Calculated properties

[PET-OMat-S (machine-learned potential)] Ge1 Li2 Te4 Zn1 (I-4): elastic modulus C44 = 18.30 GPa, polycrystalline Poisson's ratio ν (Hill average) = 0.284, longitudinal wave velocity of the polycrystalline aggregate = 3.102 km/s, polycrystalline shear wave velocity = 1.704 km/s, Debye temperature from elastic wave velocities = 180.6 K
[PBEsol] B7 N1 P6 (I-4m2), -2.4% strain applied along the [001] axis: E_strain = 6.488 meV atom⁻¹, σ_uniaxial (tensile > 0) = -7.896 GPa
[r²SCAN] Ag1 F8 La1 Sr2 (I4/mmm): ρ = 4.935 g/cm^3, mean distance to the closest neighbouring atom = 2.456 Å, lattice parameter a = 5.792 Å, unit-cell edge length c = 11.51 Å, average distance from the Sr site to its 8 nearest neighbors = 2.502 Å
[optPBE-vdW] CsCl-type CoHf (remark: not the ground state): net spin moment = 0.23 μB per atom